Calculated properties

| Crystal | System | Method | Remark | Quadrupole coupling C_Q of ¹⁷O [MHz] | Field-gradient asymmetry η |
|---|---|---|---|---|---|
| low-density amorphous InGaZnO4 (4.75 g/cm³) | O atom (bonded to 2 In and 1 Ga; 2.82 Å from the defect) at an O vacancy (charge 0; the missing O was bonded to 2 Ga and 1 Zn; nearest metals Zn at 1.3 Å, Ga at 1.6 Å, Ga at 1.7 Å, Ga at 3.5 Å and In at 3.8 Å) | r2SCAN | such values missed their lab check; a learned potential made the glass; the sign means little, as η is near 1 | 4.55 | 0.94 |